| Compound | Symmetry | Case | Functional | Remark | Spin density integrated over the atom's Voronoi cell [electrons] | s contribution to the site's PAW-sphere spin magnetisation [electrons] |
|---|---|---|---|---|---|---|
| diamond cubic Si | Fd-3m, No. 227 | complex formed by substitutional arsenic and fluorine at an interstitial site, charge +1, spin 1/2, about Cs symmetry, nucleus: Si with 4 Si at 2.35 to 2.36 Å, 4.4 Å from the atom with the most spin | HSE06 | this charge is never the stable one; probably depends on the cell's size | 0.002 | 0.002 |